First-principles data

Calculations on a sheet of BeSiCSe (on the lattice of BeSiCTe) with DFT (PBE) (remark: doubtful) yield a VBM depth below vacuum of 5.3 eV.